DFT results

Within MS-PBEl, lead replacing silver (next to 4 Ag, 5 Al and 4 Cu) in Al$_{3}$CuAg$_{3}$ in I4mm (1 in 15) is found to have a density of states within about 0.4 eV of the Fermi level of 0.333 states/eV per atom.

Within hybrid DFT (HSE06), a neutral N interstitial in Ti6CN in P-31c (48-atom cell) is found to have a density of states within about 0.4 eV of the Fermi level of 0.521 states/eV per atom.

Ti$_{3}$YO$_{6}$ in R3 was studied in DFT (r2SCAN), where its density of states within about 0.4 eV of the Fermi level equals 0.571 states/eV per atom, its shear modulus (Hill average) equals 69.32 GPa, its Young's modulus (Hill average) equals 186.4 GPa, its highest zone-centre vibration of the computed cell equals 568.0 cm⁻¹, its energy of mixing from Ti2O3 and Y2O3 in the R-3c structure equals 83.28 meV/atom and its Poisson's ratio (Hill average) equals 0.344.

Nickel replacing rhodium (next to 8 Rh and 4 Ru) in Rh$_{5}$Ru$_{4}$ in I4/mmm (1 in 15) was studied in DFT (r2SCAN), where its density of states within about 0.4 eV of the Fermi level equals 0.981 states/eV per atom.

Hg substituting for Ga in ScPtGa in P31m (1 in 9) was studied in DFT (PBEsol), where its density of states within about 0.4 eV of the Fermi level equals 0.581 states/eV per atom.

A neutral Cu-on-Si antisite in LaCu2GeSi in I4mm (25-atom cell) was studied in vdW-DF3-opt2, where its density of states within about 0.4 eV of the Fermi level equals 0.352 states/eV per atom.

Within HISS, silver replacing tantalum in TaSi$_{2}$ in P3$_{2}$12 (1 in 9) is found to have a density of states within about 0.4 eV of the Fermi level of 0.238 states/eV per atom.

Ni substituting for Ag in CaAgZnSi2 in I-4m2 (1 in 5) was studied in hybrid DFT (HSE06), where its density of states within about 0.4 eV of the Fermi level equals 0.185 states/eV per atom.